compound & space group & theory & result \\
\hline
Cs$_4$RbNaBi$_2$ & P$\bar{6}$m2, hexagonal & DFT-HSE06 & calculated minimum vertical gap between the valence and conduction bands 0.50 eV; calculated SOC-corrected band gap 0.00 eV \\
CsAgTeF6 & P1 & DFT-HSE06 & calculated minimum vertical gap between the valence and conduction bands 5.19 eV; calculated SOC-corrected band gap 5.04 eV; calculated minimum vertical band gap in the presence of SOC 5.11 eV \\
Ca$_{12}$Be$_{17}$O$_{29}$ & F$\bar{4}$3m, cubic & DFT-HSE06 & calculated minimum vertical gap between the valence and conduction bands 5.05 eV; calculated SOC-corrected band gap 5.05 eV \\
K$_2$NbOF$_5$ & I4, tetragonal & DFT-HSE06 & calculated minimum vertical gap between the valence and conduction bands 6.64 eV; calculated SOC-corrected band gap 6.62 eV \\
Lu$_3$SCl$_7$ & P3m1, trigonal & DFT-HSE06 & calculated minimum vertical gap between the valence and conduction bands 4.95 eV; calculated SOC-corrected band gap 4.92 eV \\
CsFeScS$_3$ & Cmcm, orthorhombic & DFT-HSE06 & calculated minimum vertical gap between the valence and conduction bands 1.81 eV \\
Pa$_2$U$_2$Se$_7$ & Imm2, orthorhombic & DFT-HSE06 & calculated minimum vertical gap between the valence and conduction bands 0.27 eV \\
C$_{42}$H$_{22}$N$_8$O$_2$ & C2, monoclinic & DFT-HSE06 & calculated minimum vertical gap between the valence and conduction bands 1.41 eV; calculated SOC-corrected band gap 1.41 eV \\